formula; case; functional; remark; result
bare ruthenium(0001); "reaction C11H19O2* + H2O → Hthd + OH* at a full inhibitor layer of 2,2,6,6-tetramethyl-3,5-heptanedione (enol) (bound by Hthd → C11H19O2* + ½ H2; 1.9 per nm²), 1.57 nm² cell, gas at 10 Pa"; transition-state theory on optB88-vdW//r2SCAN+rVV10; "r2SCAN+rVV10 missed its lab check on layers' densities and losses; the loss may only thin the layer; the reference surface relaxed to a lower form"; "lg(r_net / s⁻¹) per site, competing pathways excluded, T = 150 °C 1.1; lg(r_net / s⁻¹) per site, competing pathways excluded, T = 250 °C 3.7; lg(r_net / s⁻¹) per site, competing pathways excluded, T = 350 °C 4.3; lg(r_net / s⁻¹) per site, competing pathways excluded, T = 450 °C 4.5"
amorphous HfO2 surface with an OH density of 6.7 nm⁻²; "reaction C8H11O3Si* + H2O → C8H12O3Si + OH* at a full inhibitor layer of trimethoxy(phenyl)silane (bound by SiPh(OMe)3 + H* → SiC8H11O2* + CH4O; 2.5 per nm²), 1.19 nm² cell, gas at 10 Pa"; transition-state theory on r2SCAN+rVV10; "this method missed its lab check on layers' densities and losses; a higher saddle may lie on the way; an unconfirmed saddle; one patch of a glass that a learned potential made; with estimated vibrations"; "Arrhenius activation energy of the reaction from the adsorbed state at 250 °C 1.08 eV; base-10 logarithm of the Arrhenius A factor for reaction from the adsorbed precursor state in s⁻¹ at 250 °C 15.3; log10 of the forward rate constant from the adsorbed state (s⁻¹) at 250 °C 4.8; log10 of the reactive sticking coefficient at 250 °C -7.1"
clean TiN(100) surface; "reaction [C2H5S]* + Ru(tmm)(CO)3 → [C2H5S]Ru(tmm)(CO)2* + CO (Ru(tmm)(CO)3 = tricarbonyl(trimethylenemethane)ruthenium) at a full inhibitor layer of diethyl disulfide (bound by Et2S2 → 2 C2H5S*; 2.8 per nm²), less one molecule per cell,, 1.78 nm² cell"; rev-vdW-DF2//r2SCAN+rVV10; "not checked against measurements; a higher saddle may lie on the way; from a constrained structure, not a true saddle"; "ΔETS (vs. separated reactants) 1.99 eV; barrier height measured from the adsorbed state 2.60 eV"
bare copper(111); "reaction [C6H5S]* + HfCl4 → Cl* + [C6H5S]HfCl3 at a full inhibitor layer of benzenethiol (bound by PhSH → C6H5S* + ½ H2; 5.4 per nm²), 1.48 nm² cell"; r2SCAN+rVV10; "not checked against measurements; from a constrained structure, not a true saddle; the top may be a constrained point on the way into the layer"; ΔETS (vs. separated reactants) 1.12 eV
amorphous SiO2 surface with an OH density of 4.1 nm⁻²; "reaction O-H* + Y(MeCp)3 → O-Y(MeCp)2* + MeCpH (Y(MeCp)3 = tris(methylcyclopentadienyl)yttrium) at a full inhibitor layer of (dimethylamino)trimethylsilane (bound by SiMe3(NMe2) + H* → SiC3H9* + C2H7N; 2.8 per nm²), 1.45 nm² cell, gas at 10 Pa"; transition-state theory on optB88-vdW//r2SCAN+rVV10; "not checked against measurements; a product has no bond to the surface, and might desorb; a spectator ligand has slipped on or left its metal; one patch of a glass that a learned potential made; other bonds change too; the slab has a lower form; with estimated vibrations"; log10 of the reverse rate constant in s⁻¹ at 250 °C 6.6
bare tungsten(110); "reaction C2H5S* + H2O → EtSH + OH* at a full inhibitor layer of ethanethiol (bound by EtSH → C2H5S* + ½ H2; 6.1 per nm²), 1.48 nm² cell"; rev-vdW-DF2//r2SCAN+rVV10; r2SCAN+rVV10 missed its lab check on layers' densities and losses; "barrier height measured from the adsorbed state 0.52 eV; ΔETS (vs. separated reactants) 0.42 eV; energy of the adsorbed products relative to the separated reactants 0.23 eV; ΔEr for non-interacting reactants going to non-interacting products 1.46 eV; byproduct desorption energy, E_des 1.23 eV"
wurtzite CoO(0001) with 5.7 bridging OH per nm² (a model of cobalt's native oxide), carrying the product of Mo(CO)6 → Mo(CO)5* + CO; reaction Mo(CO)5* + H2 → Mo(CO)5(H2) (which leaves the surface), 1.40 nm² cell; r2SCAN+rVV10; not checked against measurements; "barrier height measured from the adsorbed state 0.81 eV; ΔETS (vs. separated reactants) 0.68 eV; energy of the adsorbed products relative to the separated reactants 0.30 eV; ΔEr for non-interacting reactants going to non-interacting products 0.92 eV; byproduct desorption energy, E_des 0.62 eV"